Simulation summary

| compound | system | method | remark | surface energy (mean of both faces, relative to the crystal and free H2O at 0 K) [J m-2] | energy with respect to the bulk monoclinic (P21/c) phase and isolated H2O at 0 K [meV per cation] | parent-crystal ΔE vs. bulk monoclinic (P21/c) [meV per cation] | total-energy change per pair of compensating surface charges, relative to the bare film, with H2O consumed (negative if favored) [eV] |
|---|---|---|---|---|---|---|---|
| polar o-phase (Pca21) ZrO2 (111) film with 5 layers of metal ions and vacuum on both sides | polar axis c, in-plane lattice relaxed, with areas as cut, with 1 × (OH⁻ added on the positive face and H⁺ added on the negative face) per 46 Å² cell | PBEsol on r2SCAN+rVV10 geometries | not checked against measurements | 0.84 | 293.7 | 52.3 | -2.301 |